Compound; Space group; System; Functional; Remark; Result
hexagonal Ru; #194; Si substituting for Ru at the I1 intrinsic stacking fault on (0001); DFT-r2SCAN; this method missed its lab check; change in fault energy per 1% of sites, estimated for a dilute random solid solution -12.4 mJ/m²
hexagonal Ti; #194; Cr substituting for Ti at the I2 intrinsic stacking fault on (0001); DFT-r2SCAN; "this method missed its lab check; this method probably overstates the magnetism"; change in fault energy per 1% of sites, estimated for a dilute random solid solution -9.7 mJ/m²
cubic Cu; #225; P_Cu at the (111) extrinsic stacking fault; DFT-r2SCAN; this method missed its lab check; change in fault energy per 1% of sites, estimated for a dilute random solid solution -13.9 mJ/m²
hexagonal Re; #194; Mo substituting for Re at the I2 intrinsic stacking fault on (0001); DFT-r2SCAN; this method missed its lab check; change in fault energy per 1% of sites, estimated for a dilute random solid solution -15.3 mJ/m²
cubic Ir; #225; Pb_Ir at the (111) CTB; DFT-r2SCAN; this method missed its lab check; change in fault energy per 1% of sites, estimated for a dilute random solid solution -5.2 mJ/m²
cubic Al; #225; Cd_Al at the (111) CTB; r2SCAN (VASP); "this method missed its lab check; no larger than its uncertainty"; change in fault energy per 1% of sites, estimated for a dilute random solid solution -0.4 mJ/m²
cubic Rh; #225; W_Rh at the (111) CTB; DFT-r2SCAN; this method missed its lab check; change in fault energy per 1% of sites, estimated for a dilute random solid solution -8.0 mJ/m²
hexagonal Zr; #194; Pd substituting for Zr at the I2 intrinsic stacking fault on (0001); DFT-r2SCAN; this method missed its lab check; change in fault energy per 1% of sites, estimated for a dilute random solid solution -8.9 mJ/m²
cubic GaP; #216; Al_Ga at the (111) CTB, ortho-twin, in the 0 charge state; r2SCAN (VASP); "not checked against measurements; no larger than its uncertainty"; change in the fault energy per 1% of sites (of the Ga sites, estimated for a dilute random solution) -0.1 mJ/m²
Ag; Fm-3m; Co on Ag's site at the intrinsic stacking fault on (111); DFT-r2SCAN; this method missed its lab check; change in fault energy per 1% of sites, estimated for a dilute random solid solution 3.6 mJ/m²
cubic Au; #225; substitutional Cd on the Au site at the (111) intrinsic stacking fault; r2SCAN (VASP); this method missed its lab check; change in fault energy per 1% of sites, estimated for a dilute random solid solution -2.2 mJ/m²
cubic AlN; #216; substitutional B on the Al site at the (111) intrinsic stacking fault, defect charge of 0; r2SCAN (VASP); "not checked against measurements; no larger than its uncertainty"; change in the fault energy per 1% of sites (of the Al sites, estimated for a dilute random solution) 0.4 mJ/m²
hexagonal Os; #194; Hf substituting for Os at the I2 intrinsic stacking fault on (0001); DFT-r2SCAN; this method missed its lab check; change in fault energy per 1% of sites, estimated for a dilute random solid solution -31.0 mJ/m²
cubic Al3Sc; #221; W_Sc at the (111) CTB, twinned by reflection; r2SCAN (VASP); "not checked against measurements; the reference site may not be converged; no larger than its uncertainty"; change in the fault energy per 1% of sites (of the Sc sites, estimated for a dilute random solution) 0.0 mJ/m²
cubic Pt; #225; substitutional W on the Pt site at the (111) intrinsic stacking fault; DFT-r2SCAN; this method missed its lab check; change in fault energy per 1% of sites, estimated for a dilute random solid solution -6.0 mJ/m²
Hf; P63/mmc; Sb on Hf's site at the I2 stacking fault on (0001); DFT-r2SCAN; this method missed its lab check; change in fault energy per 1% of sites, estimated for a dilute random solid solution -31.6 mJ/m²
cubic AsIn; #216; substitutional P on the As site at the (111) intrinsic stacking fault, defect charge of 0; r2SCAN (VASP); "not checked against measurements; no larger than its uncertainty"; change in the fault energy per 1% of sites (of the As sites, estimated for a dilute random solution) -0.1 mJ/m²
cubic AsGa; #216; Tl_Ga at the (111) extrinsic stacking fault, defect charge of 0; r2SCAN (VASP); "not checked against measurements; no larger than its uncertainty"; change in the fault energy per 1% of sites (of the Ga sites, estimated for a dilute random solution) -0.2 mJ/m²
Si; Fd-3m; Se on Si's site at the coherent twin boundary on (111), charge 0; r2SCAN (VASP); "not checked against measurements; no larger than its uncertainty"; change in fault energy per 1% of sites, estimated for a dilute random solid solution -0.4 mJ/m²
cubic AlSb; #216; substitutional As on the Sb site at the (111) intrinsic stacking fault, defect charge of 0; r2SCAN (VASP); "not checked against measurements; no larger than its uncertainty"; change in the fault energy per 1% of sites (of the Sb sites, estimated for a dilute random solution) 0.0 mJ/m²